Compound; Space group; Case; experiment; Method; Result
(10-10) trigonal P2 Sr3 surface; P-3m1, trigonal; 17.6 Å thick; -; HSE06; ionisation energy 3.7 eV
rhombohedral Hf6 Nb6 Si3 Sn1; R-3, rhombohedral; -; -; r2SCAN; "D(E) averaged from about 0.4 eV below to about 0.4 eV above EF 0.897 states/eV per atom; mixing enthalpy with respect to R-3 Hf3Nb3Si2 and R-3 Hf3Nb3Sn2 0.500 meV atom⁻¹"
orthorhombic Au1 K1 O2; Cmcm, orthorhombic; -; -; r2SCAN+D3(BJ); "calculated largest eigenvalue gap in the neighborhood of the Fermi level 1.889 eV; calculated highest occupied to lowest unoccupied eigenvalue gap 1.889 eV"
ZnSe; R3m; (11-20) surface, 8.0 Å film; bulk ZnSe (F-43m): band gap = 2.6 eV (300 K); HSEsol; calculated Eg 3.1 eV